DFT results

[r²SCAN] titanium tin oxide Ti₇Sn₃O₂₀ in No. 65 (remark: has imaginary modes): ion-clamped dielectric constant = 5.93, index of refraction = 2.44, Δn = 0.179, reflectance in the transparent region below the gap = 0.175, electronic polarizability volume = 48.6 Å³ per formula unit, highest infrared-active longitudinal optical mode frequency = 788 1/cm
[r²SCAN] CdCu₂SiSeS₃ in No. 8: mean energy of the longitudinal polar phonons = 30 meV